r2SCAN-D4/SMD//B3LYP-D4 predicts that the aqueous cleavage of the Si-F bond of Si(OH)3-F by acid hydrolysis with H3O⁺ (2 further explicit waters, etchant at 1 mol/L, associative path) (remark: this method missed its lab check; the change with temperature is unreliable; probably too high, as the hydronium must stay beside the bond) has a log10 of the Eyring rate per bond in s⁻¹ (80 °C, 1 mol/L of etchant) of -0.7 and a log10 of the Eyring rate per bond in s⁻¹ (160 °C, 1 mol/L of etchant) of 0.3. ωB97M-V/C-PCM//B3LYP-D4 gives the H₃O⁺-promoted hydrolysis of the Si–N bond of the Si3N4 model cluster SiF₃-N(SiH₃)₂ in water (4 additional explicit water molecules, 1 M etchant, associative mechanism) (remark: this method missed its lab check; the change with temperature is unreliable; probably too high, as the hydronium must stay beside the bond; ωB97M-V's Si-N barriers are far below those from measured etch rates) a log10 of the Eyring rate per bond in s⁻¹ (80 °C, 1 mol/L of etchant) of 1.9 and a log10 of the Eyring rate per bond in s⁻¹ (160 °C, 1 mol/L of etchant) of 2.0. ωB97M-V/C-PCM//B3LYP-D4 predicts that the aqueous cleavage of the Sn-O bond of Sn(CH3)2(OH)-OSn(OH)2CH3 (a cluster model of a tin-oxo resist) by water (3 further explicit waters, in pure water, hydrolysis) (remark: this method missed its lab check; the change with temperature is unreliable; rough, as its top isn't a saddle; the metal has fewer neighbors than in many solids, so may react far more easily than its film; the metal may hold too few waters; ωB97M-V's barriers on metals are below measured ones; forms with a further bridge, which can be much lower, were left out) has a log10 of the Eyring rate per bond in s⁻¹ (80 °C, in pure water) of 7.0 and a log10 of the Eyring rate per bond in s⁻¹ (160 °C, in pure water) of 7.0. ωB97M-V/C-PCM//B3LYP-D4 predicts that the aqueous cleavage of the B-O bond of BF2-OSi(OH)3 (a cluster model of borosilicate glass) by H2F3⁻ (3 further explicit waters, etchant at 1 mol/L, associative path) (remark: this method missed its lab check; the change with temperature is unreliable) has a log10 of the Eyring rate per bond in s⁻¹ (80 °C, 1 mol/L of etchant) of 1.0. r2SCAN-D4/SMD//B3LYP-D4 predicts that OH⁻ attack on a Ge(SiH₃)(OH)F-SiH₃ cluster representing SiGe with Ge–Si bond rupture in aqueous medium (3 additional explicit water molecules, 1 M etchant, associative mechanism) (remark: this method missed its lab check; the change with temperature is unreliable; ωB97M-V's barriers for Ge and SiGe are far above those from measured etch rates) has a log10 of the Eyring rate per bond in s⁻¹ (80 °C, 1 mol/L of etchant) of 0.1. ωB97M-V/C-PCM//B3LYP-D4 predicts that the aqueous-phase reaction of HF₂⁻ with Si(OH)₃-SiH₂SiH₃ (Si cluster model) that breaks the Si-Si bond (3 additional explicit water molecules, 1 M etchant, associative mechanism) (remark: this method missed its lab check; the change with temperature is unreliable) has a log10 of the Eyring rate per bond in s⁻¹ (80 °C, 1 mol/L of etchant) of 4.3. ωB97M-V/C-PCM//B3LYP-D4 predicts that aqueous-phase OH⁻ attack cleaving the Ta–N linkage of the TaO(OH)₂-NHTaO(OH)₂ cluster representing an oxidized tantalum nitride surface (3 additional explicit water molecules, 1 M etchant, hydrolysis) (remark: this method missed its lab check; the change with temperature is unreliable; the metal has fewer neighbors than in many solids, so may react far more easily than its film; the metal may hold too few waters; ωB97M-V's barriers on metals are below measured ones; forms with a further bridge, which can be much lower, were left out) has a log10 of the Eyring rate per bond in s⁻¹ (80 °C, 1 mol/L of etchant) of 6.9. LC-ωPBE-D3(BJ)/SMD//B3LYP-D4 gives the aqueous cleavage of the In-As bond of In(OH)2(H2O)-AsH2 (a cluster model of InAs) by acid hydrolysis with H3O⁺ (2 further explicit waters, etchant at 1 mol/L, hydrolysis) (remark: this method missed its lab check; the change with temperature is unreliable; the metal has fewer neighbors than in many solids, so may react far more easily than its film; the metal may hold too few waters; ωB97M-V's barriers on metals are below measured ones) a log10 of the Eyring rate per bond in s⁻¹ (80 °C, 1 mol/L of etchant) of 0.6 and a log10 of the Eyring rate per bond in s⁻¹ (160 °C, 1 mol/L of etchant) of 2.7. PBE0-D3(BJ)/SMD//B3LYP-D4 predicts that the aqueous cleavage of the Si-Ge bond of Si(OH)-Ge at a corner of a ten-atom cage cut from silicon and capped with H, as on a (111) face, with Si elsewhere (a cluster model of SiGe) by F⁻ (3 additional explicit water molecules, 1 M etchant, associative mechanism) (remark: this method missed its lab check; the change with temperature is unreliable; ωB97M-V's barriers for Ge and SiGe are far above those from measured etch rates) has a log10 of the Eyring rate per bond in s⁻¹ (80 °C, 1 mol/L of etchant) of 2.4. LC-ωPBE-D3(BJ)/SMD//B3LYP-D4 gives the aqueous cleavage of the Si-Ge bond of Si(GeH3)(OH)2-GeH3 (a cluster model of SiGe) by HF2⁻ (6 further explicit waters, etchant at 1 mol/L, associative path) (remark: this method missed its lab check; the change with temperature is unreliable; ωB97M-V's barriers for Ge and SiGe are far above those from measured etch rates) a log10 of the Eyring rate per bond in s⁻¹ (80 °C, 1 mol/L of etchant) of 2.8. ωB97M-V/C-PCM//B3LYP-D4 gives neutral hydrolysis in water of the Si–C linkage in Si(OH)₃–C₆H₅ (cluster model of a low-k film as made or after plasma exposure) (microsolvated by 3 additional waters, in pure water, direct adduct-free channel) (remark: this method missed its lab check; the change with temperature is unreliable) a log10 of the Eyring rate per bond in s⁻¹ (80 °C, in pure water) of -14.0 and a log10 of the Eyring rate per bond in s⁻¹ (160 °C, in pure water) of -10.8. ωB97M-V/C-PCM//B3LYP-D4 gives the aqueous cleavage of the Si-Si bond of SiH(SiH3)F-SiH3 (a cluster model of silicon) by water (helped by NH3) (3 further explicit waters, etchant at 1 mol/L, associative path) (remark: this method missed its lab check; the change with temperature is unreliable) a log10 of the Eyring rate per bond in s⁻¹ (80 °C, 1 mol/L of etchant) of 3.9. r2SCAN-D4/SMD//B3LYP-D4 gives the Si-N cleavage reaction in the SiN_x wet etch by aqueous H₃PO₄ (model cluster Si(OH)₃-NHSiH₃) (4 additional explicit water molecules, 1 M etchant, associative mechanism) (remark: this method missed its lab check; the change with temperature is unreliable; ωB97M-V's Si-N barriers are far below those from measured etch rates) a log10 of the Eyring rate per bond in s⁻¹ (80 °C, 1 mol/L of etchant) of 5.9 and a log10 of the Eyring rate per bond in s⁻¹ (160 °C, 1 mol/L of etchant) of 5.3. r2SCAN-D4/SMD//B3LYP-D4 gives the aqueous cleavage of the Si-O bond of Si(OH)2-O in the ring Si(OH)2O(SiH2O)4 (a cluster model of SiO2) by HO2⁻ (keeping its O-O bond) (3 additional explicit water molecules, 1 M etchant, associative mechanism) (remark: this method missed its lab check; the change with temperature is unreliable) a log10 of the Eyring rate per bond in s⁻¹ (80 °C, 1 mol/L of etchant) of 4.6. r2SCAN-D4/SMD//B3LYP-D4 predicts that the aqueous cleavage of the Ge-Si bond of Ge(OH)F2-SiH3 (a cluster model of SiGe) by water (3 further explicit waters, in pure water, associative path) (remark: this method missed its lab check; the change with temperature is unreliable; ωB97M-V's barriers for Ge and SiGe are far above those from measured etch rates) has a log10 of the Eyring rate per bond in s⁻¹ (80 °C, in pure water) of -12.5 and a log10 of the Eyring rate per bond in s⁻¹ (160 °C, in pure water) of -9.4. LC-ωPBE-D3(BJ)/SMD//B3LYP-D4 gives aqueous HF/HCl etching of the B–O bond of BF₂-OSi(OH)₃ (borosilicate glass cluster model) (microsolvated by 3 additional H2O, c(preassociated etchant) = 1 mol/L, associative path) (remark: this method missed its lab check; the change with temperature is unreliable; rough, as its top isn't a saddle) a log10 of the Eyring rate per bond in s⁻¹ (80 °C, 1 mol/L of preassociated etchant) of 2.5. PBE0-D3(BJ)/SMD//B3LYP-D4 gives the aqueous cleavage of the Si-O bond of Si(CH=CH2)(CH3)2-OSiH3 (a cluster model of a silylated oxide or low-k film) by acid hydrolysis with H3O⁺ (3 further explicit waters, etchant at 1 mol/L, direct path with no adduct) (remark: this method missed its lab check; the change with temperature is unreliable; probably too high, as the hydronium must stay beside the bond) a log10 of the Eyring rate per bond in s⁻¹ (80 °C, 1 mol/L of etchant) of -2.5 and a log10 of the Eyring rate per bond in s⁻¹ (160 °C, 1 mol/L of etchant) of -1.0. LC-ωPBE-D3(BJ)/SMD//B3LYP-D4 predicts that the aqueous cleavage of the Hf-O bond of Hf(OH)3-OSi(OH)3 (a cluster model of a silicate of Hf) by HCl (3 further explicit waters, etchant at 1 mol/L, its parts already together, a path on which the metal first binds the new group) (remark: this method missed its lab check; the metal has fewer neighbors than in many solids, so may react far more easily than its film; the metal may hold too few waters; ωB97M-V's barriers on metals are below measured ones; forms with a further bridge, which can be much lower, were left out) has a log10 of the Eyring rate per bond in s⁻¹ (25 °C, 1 mol/L of preassociated etchant) of 0.5. r2SCAN-D4/SMD//B3LYP-D4 predicts that the aqueous oxidation of the Si-H bond of Si(SiH3)2(OH)-H (a cluster model of silicon) by H2O2 with HCl (3 further explicit waters, etchant at 1 mol/L, its parts already together, multistep oxidation) (remark: this method missed its lab check; the change with temperature is unreliable) has a log10 of the Eyring rate per bond in s⁻¹ (80 °C, 1 mol/L of preassociated etchant) of 1.2. r2SCAN-D4/SMD//B3LYP-D4 predicts that hydrolysis of the In–N bond in the InN cluster model In(NH₂)₂(NH₃)-NHIn(NH₂)₂(NH₃) by H2O in aqueous solution (neat H₂O, hydrolytic route, 3 added explicit H₂O) (remark: this method missed its lab check; the change with temperature is unreliable; the metal has fewer neighbors than in many solids, so may react far more easily than its film; the metal may hold too few waters; ωB97M-V's barriers on metals are below measured ones; forms with a further bridge, which can be much lower, were left out) has a log10 of the Eyring rate per bond in s⁻¹ (80 °C, in pure water) of 6.5 and a log10 of the Eyring rate per bond in s⁻¹ (160 °C, in pure water) of 7.6. r2SCAN-D4/SMD//B3LYP-D4 predicts that the aqueous cleavage of the Si-O bond of Si(OSi(OH)3)(OH)2-OSi(OH)3 (a cluster model of SiO2) by water (helped by H3PO4) (3 additional explicit water molecules, 1 M etchant, associative mechanism) (remark: this method missed its lab check; the change with temperature is unreliable) has a log10 of the Eyring rate per bond in s⁻¹ (80 °C, 1 mol/L of etchant) of 2.0 and a log10 of the Eyring rate per bond in s⁻¹ (160 °C, 1 mol/L of etchant) of 1.5. r2SCAN-D4/SMD//B3LYP-D4 gives the aqueous oxidation of the Si-Si bond of SiH(NH2)2-SiH3 (a cluster model of silicon-rich nitride) by H2O2 (3 additional explicit water molecules, 1 M etchant, stepwise oxidation) (remark: this method missed its lab check; the change with temperature is unreliable; rough, as its top isn't a saddle) a log10 of the Eyring rate per bond in s⁻¹ (80 °C, 1 mol/L of etchant) of 4.4. DLPNO-CCSD(T)/CBS//B3LYP-D4 plus ωB97M-V/SMD solvation gives the aqueous oxidation of the Si-H bond of Si(SiH3)3-H (a cluster model of silicon) by HO2⁻ (1 further explicit water, etchant at 1 mol/L, multistep oxidation) (remark: this method missed its lab check; the change with temperature is unreliable; with so few waters the barrier may be far off) a log10 of the Eyring rate per bond in s⁻¹ (80 °C, 1 mol/L of etchant) of 1.3. LC-ωPBE-D3(BJ)/SMD//B3LYP-D4 predicts that the aqueous-phase oxidation of Ge(SiH₃)(OH)F-SiH₃ (a model cluster for SiGe) with H₂O₂ at the Ge-Si bond (3 additional explicit water molecules, 1 M etchant, stepwise oxidation) (remark: this method missed its lab check; the change with temperature is unreliable; rough, as its top isn't a saddle; ωB97M-V's barriers for Ge and SiGe are far above those from measured etch rates) has a log10 of the Eyring rate per bond in s⁻¹ (80 °C, 1 mol/L of etchant) of -4.4.